When Ag₂PdSc₃ [P4/mmm, tetragonal] is calculated with r2SCAN, the length of lattice vector a is 3.365 Å, the c-axis length is 10.18 Å, the D_calc is 6.586 g/cm^3, the mean nearest-neighbour distance is 2.909 Å and the minimum distance between any two atoms is 2.869 Å.

We ran r2SCAN on a Pd_Ir center (site 3 of 4) in Ir₉ZrHf₂ [P4/mmm, tetragonal] (5.56% Pd-doped) and found that its length of lattice vector a is 3.949 Å, its c-axis length is 11.84 Å, its ⟨d_NN⟩ (dopant site, 12-fold coordination) is 2.791 Å and its change in average atomic volume is 0.116 %.